First-principles data

We ran r2SCAN on orthorhombic Na2AgSb in Cmcm and found that its density is 4.36 g/cm³, its energy above competing phases is -49 meV/atom and its cohesive energy is 2.34 eV/atom.
When rhombohedral GdLu3O6 in R3 is calculated with PBE, the density is 9.03 g/cm³, the energy above competing phases is 49 meV/atom and the cohesive energy is 6.95 eV/atom.
When tetragonal Fe2BrF5 in P4/mmm is calculated with r2SCAN, the density is 3.62 g/cm³, the energy above competing phases is 41 meV/atom and the cohesive energy is 4.14 eV/atom.
We ran r2SCAN on monoclinic HfNbIr2Si2 in P21/m and found that its density is 12.92 g/cm³, its energy above competing phases is -2 meV/atom, its cohesive energy is 7.11 eV/atom and its states at Fermi level is 0.47 per eV per atom.
When trigonal Na3Gd3Se2S4 in P-3m1 is calculated with PBE, the density is 4.67 g/cm³, the energy above competing phases is 4 meV/atom and the cohesive energy is 4.45 eV/atom.
We ran PBE on K2PdCl6 in P4/mnc and found that its density is 2.64 g/cm³, its energy above competing phases is -93 meV/atom and its cohesive energy is 2.76 eV/atom.
We ran PBE on CrPd in Cmcm and found that its density is 8.96 g/cm³, its cohesive energy is 3.83 eV/atom and its states at Fermi level is 0.91 per eV per atom.
When tetragonal ordered Hf0.5Zr1.5O3Te in P4mm is calculated with r²SCAN+rVV10, the density is 7.27 g/cm³ and the cohesive energy is 6.98 eV/atom.